{"formula": "BaMg2Cd3", "sg": "P4/mmm", "xc": "r²SCAN", "density of states within about 0.2 eV of the Fermi level [states/eV per atom]": 0.436}